DFT results

DD-RSH-CAM gives Ir on Sn's site in Zn2SnO4 [P4122] a free-to-bound emission linewidth at 300 K (hole capture in charge state 0) of 0.61 eV. DD-RSH-CAM gives a Mo-on-Ga substitution in ordered Ga0.25Al0.75P [P-43m] (atomically ordered alloy) a free-to-bound emission linewidth at 300 K (hole capture in charge state 0) of 0.28 eV. DD-RSH-CAM predicts that a Mo interstitial in ordered In0.5Al0.5P [P-4m2] (remark: a lower state may be missing; this method missed its lab check on levels) has a free-to-bound emission linewidth at 300 K (hole capture in charge state 0) of 0.25 eV. DD-RSH-CAM predicts that a Si-on-Se substitution in ordered GeSe0.25S0.75 [P-1] (atomically ordered alloy) (remark: not converged with the cell's size; a charge may not be stable) has a spectral width of the emission at T = 300 K (e⁻ capture, initial q = -1) of 0.27 eV. HSE06 predicts that a Ni interstitial in rutile magnesium fluoride [P42/mnm] (remark: a lower state may be missing; this method missed its lab check on levels) has a free-to-bound emission linewidth at 300 K (hole capture in charge state +1) of 0.92 eV. HSE06 predicts that interstitial K in ceria (CeO2) [Fm-3m] (remark: a lower state may be missing; this method missed its lab check on levels) has a free-to-bound emission linewidth at 300 K (hole capture in charge state 0) of 0.58 eV. DD-RSH-CAM predicts that a Li interstitial in ordered Sc0.125Al0.875N [Cm] (atomically ordered alloy) (remark: a lower state may be missing; the carriers may be the host's own; this method missed its lab check on levels) has a free-to-bound emission linewidth at 300 K (hole capture in charge state 0) of 0.71 eV. DD-RSH-CAM gives W on La's site in cubic La2O3 [Ia-3] (on the 24d site with 6 O neighbours at a mean 2.45 Å) a free-to-bound emission linewidth at 300 K (hole capture in charge state +2) of 0.76 eV. HSE06 predicts that Pd on B's site in zinc-blende BP [F-43m] has a spectral width of the emission at T = 300 K (e⁻ capture, initial q = +1) of 0.23 eV. DD-RSH-CAM predicts that Hf on Mg's site in MgZn7Se8 [F-43m] (an ordered alloy) has a free-to-bound emission linewidth at 300 K (hole capture in charge state +1) of 0.30 eV. HSE06 predicts that a Ce-on-Li substitution in ferroelectric lithium tantalate (remark: a less sure level; not checked against measurements) has a free-to-bound emission linewidth at 300 K (hole capture in charge state +2) of 0.67 eV. HSE06 predicts that a P-on-Se substitution in ordered Mg0.5Zn0.5Se [P-4m2] (atomically ordered alloy) (remark: not checked against measurements) has a spectral width of the emission at T = 300 K (e⁻ capture, initial q = 0) of 0.41 eV.